First-principles data

[r2SCAN] Ga3As2Sb (Cm), neutral Ga vacancy (site 1 of 6), 36-atom cell, from the pure elements (remark: doubtful): E_form = 3.15 eV
[LDA] LiAlH₄ (lithium alanate) (P-43m), (110) surface plane, film 8.5 angstroms in thickness (remark: doubtful: it includes the strain energy of another functional's geometry): surface energy γ = 0.29 J/m^2
[PET-MAD-S 1.6 (machine-learned potential)] Os4Cd3Si3 (C2/m) (remark: without LO-TO splitting): ω_max(Γ) = 403 cm-1
[HSE06] ordered Ge₂.₅Si₀.₅N₄ (Pm), neutral Ge vacancy (V_Ge) (site 3 of 5), 28 atoms per supercell (remark: doubtful): computed widest band gap in the vicinity of the Fermi level = 1.434 eV
[PET-OMat-S (machine-learned potential)] ordered Cd₂.₅Zn₀.₅PAs (Cmmm): volume per atom = 25.1 Å³/atom
[PW91] SnSb (P4/mmm), (100) surface, 9.3 Å film (remark: doubtful): density of electronic states g(E) within roughly 0.2 eV on either side of the Fermi level = 0.453 states/eV per atom
[PBEsol+SOC] BaCl₂ (barium dichloride), slab model of the (10-10) surface, approximately 14 Å thick, with I on the outermost Cl sites: ionization energy = 6.18 eV
[PBEsol] Ga4AlSb5 (R3m) (remark: doubtful: it includes the strain energy of another functional's geometry): formation enthalpy = -0.10 eV/atom